Calculated properties

| crystal | space group | functional | result |
|---|---|---|---|
| hexagonal Ni6 Ti1 W1 | P-6m2 | DFT (r2SCAN) | ⟨V_Bader⟩(Ti) 8.8 Å³; ⟨V_Bader⟩(W) 13.6 Å³; ⟨V_Bader⟩(Ni) 11.6 Å³ |
| orthorhombic C16H12Br2N4O | Fdd2 | r2SCAN+rVV10 | formation energy 0.0 eV/atom |
| monoclinic Fe4 O9 P2 | P2_1/c | r2SCAN+U | iron 3d occupation number per atom 6.2; barycentre of the filled part of the Fe 3d band referenced to the valence band edge Ev -3.55 eV; phosphorus 3p occupation number per atom 1.0; barycentre of the filled part of the P 3p band referenced to the valence band edge Ev -7.19 eV; oxygen 2p occupation number per atom 5.1; barycentre of the filled part of the O 2p band referenced to the valence band edge Ev -4.90 eV |
| orthorhombic Ni5 Pd1 Pt6 | Cmmm | DFT (r2SCAN) | formation energy -0.1 eV/atom |